## Rb$_2$KCrI$_6$ (R-3)
r²SCAN+U+rVV10 results
EFG V$_{zz}$ (I): 38.9 ×10²¹ V/m²
electric field gradient asymmetry η at the iodine nucleus: 0.08
absolute value of eQV_zz/h at the iodine nucleus: 648 MHz
frequency of the uppermost I NQR line: 194 MHz

## Ti$_3$SiN (Cmcm)
r2SCAN results
⟨q$_{Bader}$⟩(Ti): 1.26 e
⟨q$_{Bader}$⟩(Si): -1.88 e
⟨q$_{Bader}$⟩(N): -1.89 e